{"formula": "Sn₂SiGe₃", "sg": "#156", "case": "In_Sn (next to 3 Ge and 1 Sn), 1 out of 12", "xc": "DFT-PBE", "calculated gap between filled and empty levels [eV]": 0.000}
{"formula": "Cs₂SnCl₆ (cesium hexachlorostannate(IV))", "sg": "#225", "case": "neutral Va_Sn, 36 atoms per supercell", "xc": "HSE06@PBE", "calculated gap between filled and empty levels [eV]": 2.258, "net spin moment of the cell [μB]": 4, "largest spin moment on one atom [μB]": 0.389}
{"formula": "Cd₃Hg₃Se₂Te₄", "sg": "#156", "case": "neutral Va_Hg (site 3 of 3), 36 atoms per supercell", "xc": "PW91", "calculated gap between filled and empty levels [eV]": 0.000}
{"formula": "MoSeTe", "sg": "#187", "case": "neutral Moᵢ, 24 atoms per supercell", "xc": "DFT-PBE", "calculated gap between filled and empty levels [eV]": 0.000}
{"formula": "Al4TeSe2S", "sg": "P3m1", "case": "Bi substituting for Se (site 2 of 2), 1 in 8", "xc": "PBEsol0", "calculated gap between filled and empty levels [eV]": 0.000}
{"formula": "InN (indium(III) nitride)", "case": "Ge_N, 1 out of 18", "xc": "HSE03", "remark": "doubtful: the moment doesn't fit the electron count, so bands are partly filled on this k-mesh", "calculated gap between filled and empty levels [eV]": 0.000, "net spin moment of the cell [μB]": 1.25, "largest spin moment on one atom [μB]": 0.234}
{"formula": "ordered Sn₀.₅Ge₀.₅Se", "sg": "#26", "case": "Sb_Sn, with 25% antimony and -0.5% equibiaxial strain parallel to (001) in the ordered crystal's frame", "xc": "rev-vdW-DF2", "calculated gap between filled and empty levels [eV]": 0.000, "calculated widest gap near the Fermi level [eV]": 0.238}
{"formula": "ordered Cd₀.₆Hg₀.₄Te", "sg": "#119", "xc": "PBE+D3", "calculated gap between filled and empty levels [eV]": 0.035}
{"formula": "CdIn₁₃As₈Sb₆", "sg": "#1", "xc": "DFT-PBE", "calculated gap between filled and empty levels [eV]": 0.000}
{"formula": "InGaPAs", "sg": "#156", "xc": "RPBE+D3", "calculated gap between filled and empty levels [eV]": 0.053}
{"formula": "wurtzite Si₀.₅Ge₀.₅", "sg": "#186", "case": "Ga_Si, 25% Ga substitution", "xc": "rSCAN", "calculated gap between filled and empty levels [eV]": 0.000}
{"formula": "CdHg₂Te₃", "sg": "#156", "case": "neutral Cd_Te (next to 4 Hg), 24 atoms per supercell", "xc": "DFT (LDA)", "calculated gap between filled and empty levels [eV]": 0.132}
{"formula": "NiBr₂ (nickel dibromide)", "case": "S_Br in a sheet, 1 out of 24", "xc": "DFT (LDA)", "calculated gap between filled and empty levels [eV]": 0.000}
{"formula": "WMoSeTe3", "sg": "P3m1", "case": "neutral Se vacancy, 24-atom cell", "xc": "DFT-PBE", "calculated gap between filled and empty levels [eV]": 0.000}
{"formula": "ordered InP₀.₅Sb₀.₅", "sg": "#25", "xc": "LDA (VWN)", "calculated gap between filled and empty levels [eV]": 0.000}
{"formula": "4H-gallium(II) selenide", "case": "Fe_Ga (site 1 of 4), 12.5% Fe substitution", "xc": "DFT (LDA)", "remark": "doubtful: the moment doesn't fit the electron count, so bands are partly filled on this k-mesh", "calculated gap between filled and empty levels [eV]": 0.000}